Computed values

[DFT-PBEsol] Sc at the coincidence-site interface joining Mo(001) to TiN(001), 0.79 nm² of interface per solute atom, surface cell ratio 8:9, relative rotation 45°, residual TiN strain -0.7% / -0.7% (remark: the same calculation in r2SCAN missed its lab check; an idealized interface, with no sites tried inside the TiN): Rice-Wang ΔW_sep per solute, solute retained on the cleaved Mo surface (< 0 embrittling) = -0.50 eV
[PBEsol on HSE06 geometries] beta-Si3N4, C(N)-Mg(Si), charge 0, spin 1/2, on the N site with 3 Si at a mean 1.73 Å, about C1 symmetry, nucleus: Mg with 3 N at 1.90 to 1.92 Å and 1 C at 2.27 Å, part of the defect, 2.27 Å from the atom with the most spin: ²⁵Mg quadrupolar coupling constant CQ = 21.8 MHz, atomic spin population (Voronoi partitioning) = 0.049 electrons
[DFT-r2SCAN] monoclinic HfO2 (P21/c), F on O's site next to Zr on Hf's site, charge +1, on the O site with 3 Hf at 2.04 to 2.14 Å: Bader charge on a single O atom at 4.1 Å from the defect centre = -1.34 e, Bader charge on a single O atom at 4.7 Å from the defect centre = -1.35 e, Bader charge on a single O atom at 4.8 Å from the defect centre = -1.34 e
[LAK on r²SCAN geometries] amorphous ternary oxide containing indium and gallium in a mole ratio of 1 to 5, Ga atom (bonded to 4 O; 2.39 Å from the defect) at interstitial H (charge +1; as a hydroxyl; nearest metals Ga at 2.4 Å, Ga at 2.5 Å, Ga at 2.6 Å, Ga at 2.8 Å and Ga at 3.1 Å) (remark: such values missed their lab check; a learned potential made the glass; includes a lasting rearrangement of the glass): nuclear quadrupole coupling constant C_Q of ⁷¹Ga = -17.4 MHz
[rev-vdW-DF2] clean rutile TiO2(110), ordered monolayer of the amine C4H11N (R-NH2 → RNH2*, R = butyl) (remark: not checked against measurements; sensitive to the slab's thickness; a small difference, which magnifies errors; at one density or more, not every molecule is bonded to the surface): differential reaction energy per molecule from 3.49 to 5.23 molecules/nm² (negative = favorable) = -0.7 eV
[r²SCAN+rVV10] hydroxylated m-ZrO2(-111) surface with terminal OH, bridging OH and H2O coverages of 2.3, 2.3 and 2.3 nm⁻², surface O atom (bonded to H and Zr, and to Ga of the adsorbate; level with the adsorbate-free surface's top heavy atom; one of 2 alike) beside the adsorbed product of the step O-H* + GaMe3 → O-GaMe2* + CH4, adsorbed at an areal density of 0.75/nm² (remark: the product may have lower forms): interatomic distance between bonded O and H atoms = 0.97 angstrom, interatomic distance between bonded O and Zr atoms = 2.20 angstrom, O–Ga(ads) bond length = 1.93 angstrom
[optB88-vdW//rev-vdW-DF2] H adatom on Ru(10-15) already carrying 7.4 CH3 species/nm², slab area 1.35 × 10⁻¹⁴ cm² per cell (remark: the same calculation in rev-vdW-DF2 missed its lab check on clean surfaces): energy of formation from H2(g) = -0.36 eV, change in adsorbate binding energy from the clean surface (positive = weakened, negative = strengthened) = 0.25 eV
[DFT-HSE06] alpha-quartz SiO2 (P3221), B on Si's site next to interstitial Li, charge -1, spin 1/2, about C1 symmetry, nucleus: O with 2 Si at 1.59 to 1.66 Å, 1.66 Å from the atom with the most spin (remark: this charge is never the stable one): isotropic ¹⁷O hyperfine constant A_iso = -25.1 MHz, uniaxial hyperfine constant b of the oxygen-17 nucleus (A∥ = a + 2b) = -3.21 MHz, eQV_zz/h at the ¹⁷O nucleus = -5.49 MHz, electric field gradient asymmetry parameter = 0.37, atomic spin population (Voronoi partitioning) = 0.025 electrons, integrated s spin density inside the atomic PAW sphere = 0.003 electrons